Calculated properties

Calculations on GaVC2 [P3m1] (-2.25% uniaxial strain along [0001], other dimensions held) with DFT (PBE) yield an average nearest-neighbour interatomic distance of 1.908 Å, a distance from carbon to the closest atom in its first coordination shell of 1.821 Å and a d_max from C to its first coordination shell of 2.109 Å.

With DFT (PBE), we obtain for B2 AuZn [Pm-3m, cubic] (under +4.5% shear between [001] and [110]) an average nearest-neighbour interatomic distance of 2.702 Å, a distance from gold to the closest atom in its first coordination shell of 2.702 Å and a d_max from Au to its first coordination shell of 2.819 Å.

Calculations on HfPtS4 [P2/m, monoclinic] (+1.5% biaxial strain in (100), no Poisson relaxation) with PBE+D3(BJ) yield an average nearest-neighbour interatomic distance of 2.453 Å, a distance from platinum to the closest atom in its first coordination shell of 2.428 Å and a d_max from Pt to its first coordination shell of 2.445 Å.

Calculations on AgO2Y [P63/mmc, hexagonal] (+3.6% biaxial strain in (0001), no Poisson relaxation) with DFT (PBE) yield an average nearest-neighbour interatomic distance of 2.159 Å, a distance from yttrium to the closest atom in its first coordination shell of 2.344 Å and a d_max from Y to its first coordination shell of 2.344 Å.

Calculations on a sheet of SbBiSeTe2 with DFT (PBEsol) yield an average nearest-neighbour interatomic distance of 2.992 Å, a thickness between the outermost atoms of 7.114 Å, an a of 4.205 Å and a mean distance between the bismuth site and the 6 closest atoms of 3.039 Å.

Calculations on CdO6Sn2Zn [R3, rhombohedral] (under +3% shear between [11-20] and [0001]) with DFT (PBE) yield an average nearest-neighbour interatomic distance of 2.083 Å, a distance from oxygen to the closest atom in its first coordination shell of 2.058 Å and a d_max from O to its first coordination shell of 2.441 Å.

With DFT (PBEsol), we obtain for NbO6Rb2Ta [P4/mmm, tetragonal] (cell parameters taken from K2TaNbO6) an average nearest-neighbour interatomic distance of 2.157 Å and a mean distance between the rubidium site and the 12 closest atoms of 2.820 Å.

Calculations on SnCdO2 [Cm] (on the lattice of SnZnO2) with PBE+D3(BJ) yield an average nearest-neighbour interatomic distance of 2.080 Å and a mean distance between the cadmium site and the 4 closest atoms of 2.213 Å.

With r2SCAN meta-GGA, we obtain for C15 Bi2Cs (cell parameters taken from RbBi2) an average nearest-neighbour interatomic distance of 3.605 Å and a mean distance between the cesium site and the 16 closest atoms of 4.042 Å.

Calculations on indium orthoniobate (InNbO4) [Pmn21, orthorhombic] (cell parameters taken from BiNbO4) with DFT (PBE) yield an average nearest-neighbour interatomic distance of 1.938 Å and a mean distance between the indium site and the 5 closest atoms of 2.126 Å.

Calculations on FeSi-type RuSi [P213] (+1.5% biaxial strain in the (001) plane, other dimensions held) with DFT (PBEsol) yield an average nearest-neighbour interatomic distance of 2.390 Å, a distance from ruthenium to the closest atom in its first coordination shell of 2.390 Å and a d_max from Ru to its first coordination shell of 2.906 Å.

Calculations on Al2SeS [P-6m2] (on the lattice of Ga2SeS) with PBE+D3(BJ) yield an average nearest-neighbour interatomic distance of 2.392 Å and a mean distance between the aluminum site and the 4 closest atoms of 2.433 Å.

With DFT (PBEsol), we obtain for CdZnSe2 [P3m1] (on the lattice of HgZnSe2) an average nearest-neighbour interatomic distance of 2.504 Å and a mean distance between the cadmium site and the 4 closest atoms of 2.616 Å.

With DFT (PBE), we obtain for C3Sn [P-4m2, tetragonal] (uniaxial [001] strain of +1.6%, laterally clamped) an average nearest-neighbour interatomic distance of 1.818 Å, a distance from tin to the closest atom in its first coordination shell of 2.136 Å and a d_max from Sn to its first coordination shell of 2.136 Å.

With PBE+D3(BJ), we obtain for HfNbS6V [P3m1, trigonal] (cell parameters taken from HfZrNbS6) an average nearest-neighbour interatomic distance of 2.484 Å and a mean distance between the vanadium site and the 6 closest atoms of 2.422 Å.

With rev-vdW-DF2, we obtain for MoSe6SnTi [Cm, monoclinic] (cell parameters taken from SnTiMoS6) an average nearest-neighbour interatomic distance of 2.542 Å and a mean distance between the selenium site and the 3 closest atoms of 2.577 Å.

With DFT (PBEsol), we obtain for ordered CaCl0.4Br1.6 [P4/n, tetragonal] (cell parameters taken from Sr5Cl2Br8) an average nearest-neighbour interatomic distance of 2.960 Å and a mean distance between the calcium site and the 8 closest atoms of 3.115 Å.

With r2SCAN meta-GGA, we obtain for Cs2Ba2Cl3Br3 [Pmm2] (on the lattice of Cs2Pb2Cl3Br3) an average nearest-neighbour interatomic distance of 3.063 Å and a mean distance between the barium site and the 6 closest atoms of 2.972 Å.

With r2SCAN meta-GGA, we obtain for Al10TaW [P312, trigonal] (uniaxial [11-20] strain of +2.4%, laterally clamped) an average nearest-neighbour interatomic distance of 2.756 Å, a distance from aluminum to the closest atom in its first coordination shell of 2.743 Å and a d_max from Al to its first coordination shell of 2.915 Å.

Calculations on I2Ni2OS [Pmm2, orthorhombic] (under +2.4% shear between [010] and [001]) with rev-vdW-DF2 yield an average nearest-neighbour interatomic distance of 2.349 Å, a distance from sulfur to the closest atom in its first coordination shell of 2.243 Å and a d_max from S to its first coordination shell of 2.352 Å.

Calculations on Br5Cs2Cu2I [Fmm2, orthorhombic] (cell parameters taken from Cs2Au2Br5I) with DFT (PBE) yield an average nearest-neighbour interatomic distance of 2.711 Å and an average first-shell bond length around the Cu site of 2.403 Å.

Calculations on Cu3Pt [P4/mmm, tetragonal] (cell parameters taken from CoCu3) with DFT (PBEsol) yield an average nearest-neighbour interatomic distance of 2.459 Å and a mean distance between the platinum site and the 12 closest atoms of 2.563 Å.

With rev-vdW-DF2, we obtain for ordered W0.25Mo0.75Te2 [Imm2, orthorhombic] (+2% biaxial strain in (010), no Poisson relaxation) an average nearest-neighbour interatomic distance of 2.747 Å, a distance from tellurium to the closest atom in its first coordination shell of 2.746 Å and a d_max from Te to its first coordination shell of 2.750 Å.

Calculations on HfWO5 [Amm2] (on the lattice of TiWO5) with DFT (PBE) yield an average nearest-neighbour interatomic distance of 1.882 Å and a mean distance between the hafnium site and the 5 closest atoms of 1.987 Å.